Calculations on Fe8Co (I4/mmm) with r2SCAN (remark: without LO-TO splitting) yield a maximum zone-center phonon frequency (no LO-TO splitting) of 297 1/cm.